Computed values

Compound	Functional	Remark	Entropy of reaction at 298 K and 1 bar [J/(mol K)]	Zero-point energy correction to the reaction enthalpy [kJ mol⁻¹]
bimolecular oxidative-addition reaction between RhCl(PF3)(g) and N2H4(g) producing Rh(NH2)2Cl(PF3)(g)	ωB97X-D3(BJ)	the path may end in a higher isomer of the product	-185.5	4.0
gas-phase silylation Ir(CH2CHCHCH2)Cp + SiH4 → Ir(CH2CHCHCH2)(SiH3) + CpH	ωB97X-D3(BJ)	-	57.4	-0.8
gas-phase protolysis RuCp2 + HCOOH → Ru(HCOO)Cp + CpH	ωB97X-D3(BJ)	-	51.3	-7.1
gas-phase reaction between TiCl4 and CH3 yielding TiCl3 and CH3Cl by abstraction	ωB97X-D3(BJ)	-	21.8	16.4